Calculated properties

1. orthorhombic Sr2Cu2Zn [Immm, orthorhombic]: DFT-LDA density of states within about 0.2 eV of the Fermi energy 0.510 states/eV per atom, isotropically averaged Drude plasma energy 4.169 eV, orientation-averaged ρλ product 17.23 10⁻¹⁶ Ω m²
2. V2WTi2 [R-3m]: OFR2 density of states within about 0.2 eV of the Fermi energy 1.477 states/eV per atom